PBE0-D3(BJ) predicts that the gas-phase reaction SiH2(NEt2)2 + H2O → SiH2(NEt2)(OH) + HNEt2 (remark: not checked against measurements) has a reaction enthalpy at 298 K of -37.1 kJ/mol and a reaction entropy at 298 K and 1 bar of 35 J/(mol K).
CCSD(T)//PBE0-D3(BJ) gives the gas-phase reaction BCl2(OtBu) → BCl2(OH) + Me2C=CH2 (remark: not checked against measurements) a reaction enthalpy at 298 K of 59.1 kJ/mol.
r²SCAN-D4//PBE0-D3(BJ) predicts that the gas-phase reaction SiMeCl3 + NH3 → SiMeCl2(NH2) + HCl has a reaction enthalpy at 298 K of 28.2 kJ/mol.
r²SCAN-D4//PBE0-D3(BJ) gives the gas-phase reaction AlMe2(NHMe) → AlHMe2 + HN=CH2 (remark: not checked against measurements) a reaction enthalpy at 298 K of 211.2 kJ/mol.
PW6B95-D3(BJ)//ωB97X-D3(BJ) predicts that the gas-phase ligand exchange SiCl4 + AlH3 → SiHCl3 + AlH2Cl (remark: not checked against measurements) has a reaction enthalpy at 298 K of -77.0 kJ/mol.
r²SCAN-D4//PBE0-D3(BJ) gives the gas-phase reaction Co(iPr-dad)2 → Co(CH3CH(CH3)NCHCHNCHCH3)(iPr-dad) + CH3 (iPr-dad: 1,4-diisopropyl-1,4-diazabutadiene) (remark: not checked against measurements) a reaction enthalpy at 298 K of 200.7 kJ/mol.
CCSD(T)//PBE0-D3(BJ) predicts that the gas-phase reaction InMe3 + H2O → InMe2(OH) + CH4 (remark: not checked against measurements) has a reaction enthalpy at 298 K of -69.5 kJ/mol.
PW6B95-D3(BJ)//ωB97X-D3(BJ) gives the abstraction reaction TaBr5 + SiH3 → TaBr4 + SiH3Br in the gas phase (remark: the same calculation in ωB97M-V missed its lab check on transition metals' reaction enthalpies; strong spin-orbit coupling is left out) a reaction enthalpy at 298 K of -109.9 kJ/mol.